DFT results

- a-Ga₀.₉In₀.₁O₁.₅/Si stack: r2SCAN (remark: a learned potential made the glass; this method failed its lab check) mass density of the insulator 5.225 g/cm3, electronic dielectric constant of the gate insulator 3.548
- a-P₀.₆Ta₀.₄O₂.₅/GaN stack: r2SCAN (remark: a learned potential made the glass) mass density of the insulator 4.004 g/cm3, electronic dielectric constant of the gate insulator 2.794
- a-Al₀.₅Ge₀.₅O₁.₂₇N₀.₃₂/GaN stack: r2SCAN (remark: a learned potential made the glass) mass density of the insulator 3.471 g/cm3, electronic dielectric constant of the gate insulator 2.926
- amorphous Y0.9Hf0.1O1.55 on Ge: r2SCAN (remark: a learned potential made the glass; this method failed its lab check) mass density of the insulator 5.398 g/cm3, electronic dielectric constant of the gate insulator 3.821
- a-Ta₀.₉Ge₀.₁O₂.₄₅/GaN stack: r2SCAN (remark: a learned potential made the glass) mass density of the insulator 6.379 g/cm3, electronic dielectric constant of the gate insulator 3.725
- a-B₀.₈Ti₀.₂O₁.₁₆N₀.₂₉/GaN stack: r2SCAN (remark: a learned potential made the glass) mass density of the insulator 2.036 g/cm3, electronic dielectric constant of the gate insulator 2.751
- a-Y₀.₈Ta₀.₂O₁.₇/GaN stack: r2SCAN (remark: a learned potential made the glass) mass density of the insulator 5.761 g/cm3, electronic dielectric constant of the gate insulator 3.906
- a-Si₀.₆Ca₀.₄O₁.₆/Si₃Ge stack: r2SCAN (remark: a learned potential made the glass; this method failed its lab check) mass density of the insulator 2.568 g/cm3, electronic dielectric constant of the gate insulator 2.460
- a-Si₀.₆Ti₀.₄O₂/Ge stack: r2SCAN (remark: a learned potential made the glass; this method failed its lab check) mass density of the insulator 2.410 g/cm3, electronic dielectric constant of the gate insulator 2.713
- a-B₀.₅Ga₀.₅O₁.₂₉N₀.₁₄/InGaP₂ stack: r2SCAN (remark: a learned potential made the glass; this method failed its lab check) mass density of the insulator 3.235 g/cm3, electronic dielectric constant of the gate insulator 2.683
- a-Y₀.₆Si₀.₄O₁.₇/GaN stack: r2SCAN (remark: a learned potential made the glass) mass density of the insulator 4.061 g/cm3, electronic dielectric constant of the gate insulator 3.127
- amorphous Hf0.9Al0.1O1.95 on Si: r2SCAN (remark: a learned potential made the glass; this method failed its lab check) mass density of the insulator 8.418 g/cm3, electronic dielectric constant of the gate insulator 3.997
- amorphous Ga2Zr2O7 on Si: r2SCAN (remark: a learned potential made the glass; this method failed its lab check) mass density of the insulator 4.960 g/cm3, electronic dielectric constant of the gate insulator 3.834
- a-P₂Si₂O₉/Ge₇Sn stack: r2SCAN (remark: a learned potential made the glass; this method failed its lab check) mass density of the insulator 2.057 g/cm3, electronic dielectric constant of the gate insulator 2.039
- amorphous Sn0.7Al0.3O1.85 on Si: r2SCAN (remark: a learned potential made the glass; this method failed its lab check) mass density of the insulator 5.359 g/cm3, electronic dielectric constant of the gate insulator 3.628
- a-Mg₀.₈B₀.₂O₁.₁/GaN stack: r2SCAN (remark: a learned potential made the glass) mass density of the insulator 2.734 g/cm3, electronic dielectric constant of the gate insulator 2.689
- amorphous La0.6B0.4O1.5 on monolayer WS2: r2SCAN (remark: a learned potential made the glass; this method failed its lab check) mass density of the insulator 5.107 g/cm3, electronic dielectric constant of the gate insulator 3.511
- amorphous Ta2O5 on 3C-SiC: r2SCAN (remark: a learned potential made the glass; this method failed its lab check) mass density of the insulator 6.855 g/cm3, electronic dielectric constant of the gate insulator 3.909
- a-Si₀.₈Ge₀.₂O₂/GaN stack: r2SCAN (remark: a learned potential made the glass) mass density of the insulator 2.526 g/cm3, electronic dielectric constant of the gate insulator 2.203
- a-Ge₀.₇Si₀.₃O₁.₇₁N₀.₁₉/4H-SiC stack: r2SCAN (remark: a learned potential made the glass) mass density of the insulator 3.362 g/cm3, electronic dielectric constant of the gate insulator 2.648
- a-Ca₀.₆Si₀.₄O₁.₂N₀.₁₃/4H-SiC stack: r2SCAN (remark: a learned potential made the glass) mass density of the insulator 2.716 g/cm3, electronic dielectric constant of the gate insulator 2.788
- amorphous Sn0.6Ta0.4O2.2 on 4H-SiC: r2SCAN (remark: a learned potential made the glass) mass density of the insulator 6.333 g/cm3, electronic dielectric constant of the gate insulator 3.767
- a-Si₂Ta₂O₉/ML MoS₂ stack: r2SCAN (remark: a learned potential made the glass; this method failed its lab check) mass density of the insulator 4.570 g/cm3, electronic dielectric constant of the gate insulator 2.940
- a-Nd₂O₃/ML MoSe₂ stack: r2SCAN (remark: a learned potential made the glass; this method failed its lab check) mass density of the insulator 6.466 g/cm3, electronic dielectric constant of the gate insulator 4.085